First-principles data

r2SCAN meta-GGA gives an ordered substitutional alloy with Mg occupying 1/8 of the Ga sites in gallium mononitride [No. 186] (wurtzite structure, neutral Ga7MgN8 cell of symmetry P3m1, in tension along [0001], other stresses relaxed) (remark: run without spin, though a magnetic state lies lower at the highest stress) a volumetric strain at a tensile strain of 1% of 0.5 %, a volumetric strain at a tensile strain of 2.5% of 1.3 %, a volumetric strain at a tensile strain of 5% of 2.9 %, a volumetric strain at a tensile strain of 7.5% of 4.6 %, a volumetric strain at a tensile strain of 10% of 6.5 % and a volumetric strain at a tensile strain of 12.5% of 8.6 %.
r2SCAN-D4/SMD//B3LYP-D4 predicts that the aqueous oxidation of the Si-H bond of SiH2(NH2)-H (a cluster model of hydrogen-rich nitride or polysilazane) by peracetic acid (3 further explicit waters, etchant at 1 mol/L, multistep oxidation) (remark: this method missed its lab check; the change with temperature is unreliable; probably overstates the barrier, as another protonated group would leave first) has a log10 of the per-bond transition state theory rate in s⁻¹ at 80 °C in 1 M etchant of 6.3.
PBE0-D3(BJ)//ωB97X-D3(BJ) gives the gas-phase dissociative electron attachment e⁻ + Sc(tBu)Cl2 → Sc(tBu)Cl + Cl⁻ (remark: not checked against measurements) a thermochemical threshold Eth(0 K) of 1.78 eV.
HSE06 on r2SCAN geometries gives an extra cobalt atom in amorphous SiO2 with an OH content of one group per six Si atoms (Fermi level at mid-gap) (remark: not checked against measurements; the glass is a bond-switching model) an equilibrium charge state of 1 e.